Simulation summary

Formula	Space group	Case	Theory	Remark	Result
Mo(CO)₆-treated amorphous TiO₂ (4.1 OH/nm², Mo(CO)₅ adsorbed, CO released)	-	reaction Mo(CO)5* + H2 → Mo(CO)5(H2) (which leaves the surface), 1.46 nm² supercell, gas pressure 10 Pa	transition-state theory on HSE06-D3(BJ)//r2SCAN+rVV10	not checked against measurements; one patch of a glass that a learned potential made	activation energy of the reaction from the adsorbed state, from the local Arrhenius slope at 250 °C 0.73 eV; log10 of the rate constant from the adsorbed state in s⁻¹ at 250 °C 4.4; common logarithm of the rate coefficient for the reverse process (per second) at 250 °C 8.2; Arrhenius activation energy for desorption of the gaseous product at 250 °C 0.74 eV; 250 °C desorption rate constant of the gaseous product, as log10(k/s⁻¹) 10.9; log10 of the reaction probability per surface collision at 250 °C -8.0
reduced-density amorphous InGaZnO₄ (ρ = 5.53 g cm⁻³)	-	O atom (neighbours Ga at 1.85 Å (which has 3 O), Zn at 1.94 Å (4 O), In at 2.12 Å (6 O); 2.89 Å from the defect) at an O vacancy (charge 0; the missing O was bonded to 1 In, 1 Ga and 1 Zn; nearest metals Ga at 1.6 Å, In at 1.8 Å, Zn at 1.9 Å, Zn at 3.1 Å and Zn at 3.1 Å)	LAK with a full core hole on r2SCAN geometries	such values missed their lab check; a learned potential made the glass; includes a lasting rearrangement of the glass	change in oxygen K-edge X-ray absorption onset energy from that of the same atom without the defect -1.03 eV; shift of the intensity-weighted mean energy of the O K-edge absorption vs. the same atom with the defect absent -0.23 eV
the gas-phase reaction Al(CH3CH(CH3)O)(CH3)2 + B(OH)(OSiH3)2 → Al(OB(OSiH3)2)(CH3CH(CH3)O)(CH3) + CH4	-	second reactant: a molecular model of boron's hydroxyl; surface modeled: silica	ωB97X-D3(BJ)	the new group bends back onto the metal, which a surface may not allow	r(Al–O) for the bond formed in the first product 1.81 angstrom; first-product Mayer bond order for the newly created Al–O bond 0.84; first product's Hirshfeld charge on aluminum 0.58 e
the gas-phase dissociative electron attachment e⁻ + TiCp2Cl → TiCpCl + Cp⁻	-	-	ωB97M-V//ωB97X-D3(BJ)	not checked against measurements	thermochemical onset at 0 K 1.78 eV
amorphous In-Zn oxide (In:Zn = 5:1)	-	O atom (bonded to 4 In at 2.05 to 2.21 Å), defect-free, quenched sample 1	r2SCAN with semicore states	such values missed their lab check; a learned potential made the glass	¹⁷O quadrupole coupling constant (C_Q) -1.44 MHz
Rh(111) (clean surface)	-	Al atom (bonded to O and 2 C, and to 2 Rh of the surface) of intact adsorbed AlMe2(OiPr), adsorbed at a surface density of 1.01 × 10¹⁴ per cm²	r2SCAN on r2SCAN+rVV10 geometries	partly dissociated, with a bond stretched by over 18%; at best metastable, as a reacted form is lower	Q_Bader of Al (ground state) 2.25 e; Al Bader charge (core-hole state, incl. hole charge) 1.86 e; gain in QTAIM electron population of the adsorbate due to the core hole (exaggerates the charge transfer) 1.19
interstitial H in amorphous In-Ga-Zn oxide (In:Ga:Zn = 3:1:2)	-	mean over O sites bonded to 1 In + 1 Ga + 1 Zn	DFT-r2SCAN	a learned potential made the glass; not checked against measurements	relative site energy versus the average O site (q = +1) -0.15 eV
NiAl	Pm-3m	Pd on Ni's site at the antiphase boundary on (112), with a shift of 1/2[11-1]	DFT-r2SCAN	not checked against measurements	segregation energy at the site closest to the fault plane (negative = bound) -0.307 eV